[r²SCAN] tantalum diboride [P6/mmm], molybdenum interstitial migration: magnetic moment of Mo at the transition state = 0 μB, saddle-point relaxation volume = 31.2 Å3, shortest Mo-B interatomic distance at the saddle point = 2.15 Å, shortest Mo-Ta interatomic distance at the saddle point = 2.53 Å
[HSE06 on r2SCAN geometries] amorphous In-Zn oxide (In:Zn = 1:2), O atom (bonded to 2 In and 2 Zn; 3.47 Å from the defect) at an O vacancy (charge 0; the missing O was bonded to 3 Zn; nearest metals Zn at 1.5 Å, Zn at 1.7 Å, Zn at 1.7 Å, Zn at 2.9 Å and Zn at 3.2 Å) (remark: such values missed their lab check; a learned potential made the glass; the sign means little, as η is near 1): NQCC C_Q for ¹⁷O = -3.08 MHz
[r²SCAN] tetragonal germanium dioxide, Al_{Ge}-N_{O} complex, charge +4, C1 symmetry, local vibrational mode: the highest of 4 found about its light atoms (remark: the defect has a further local mode, which wasn't calculated; further local modes may be missing): fractional contribution of the defect's nitrogen atom to the kinetic energy of the mode = 0.51, modal KE fraction (O neighbour, 1.26 Å from defect N) = 0.33, modal KE fraction (O neighbour, 1.27 Å from defect N) = 0.15, inclination to the c axis of the motion of the nitrogen atom in the defect = 45 °
[ωB97M-V/SMD//B3LYP-D4 with 12 explicit outer waters plus a DLPNO-CCSD(T) correction found without them] aqueous equilibrium [Bi(C2H8NO)(OH)(H2O)5]³⁺ ⇌ [Bi(C2H7NO)(OH)(H2O)3]²⁺ + 2 H2O + H⁺, ligand, in any protonation state: ethanolamine (remark: the same calculation in ωB97M-V/SMD missed its lab check; the method's mean absolute error on like measurements is 1.9 log units): pKa value at 25 °C = 0.6
[ωB97M-V//ωB97X-D3(BJ)] gas-phase reaction Sn(CH3)2I2 + HI → Sn(CH3)I3 + CH4: reaction enthalpy ΔHr (298 K) = -111.5 kJ mol⁻¹, free enthalpy of reaction ΔrG at 100 °C and 1 bar = -104.0 kJ mol⁻¹, free enthalpy of reaction ΔrG at 200 °C and 1 bar = -101.5 kJ mol⁻¹, free enthalpy of reaction ΔrG at 300 °C and 1 bar = -98.8 kJ mol⁻¹, free enthalpy of reaction ΔrG at 400 °C and 1 bar = -95.8 kJ mol⁻¹
[r2SCAN+rVV10] free-standing (111) slab of cubic (Fm-3m) ZrO2 with 5 cation layers, biaxial strain +3%, clean termination, constrained to the original symmetry (remark: not checked against measurements): bulk in-plane stress parallel to the 7.40 Å cell axis at the film's strain (negative if compressive) = 8.56 GPa, bulk stress σyy at the same strain (y in-plane and perpendicular to the 7.40 Å cell edge, tension positive) = 8.57 GPa, magnitude of σxy in the identically strained bulk (x along the 7.40 Å cell edge, y in-plane) = 0.01 GPa
[GGA-PBEsol] F diffusion along the Σ13 (31-40)[0001] symmetric tilt grain boundary in hcp Ru (remark: the same calculation in r2SCAN missed its lab check): [0001] diffusion activation energy, migration plus any defect formation = 1.28 eV, [5-720] diffusion activation energy, migration plus any defect formation = 1.97 eV, activation energy difference relative to bulk diffusion, along the easiest direction = -0.64 eV, activation energy of the triple product sδD_gb minus that of bulk diffusion (easiest direction) = -2.58 eV
[optB88-vdW//rev-vdW-DF2] reaction Ni(CH2CHCH2)(Cp)* → Ni(CH2CHCH)(Cp)* + H* on Al-terminated NiAl(100) (remark: the same calculation in rev-vdW-DF2 missed its lab check; the barrier may be too low, as DFT didn't follow the whole path): Ea from the adsorbed reactant = 0.75 eV, saddle-point energy with respect to the gaseous reactant = -3.03 eV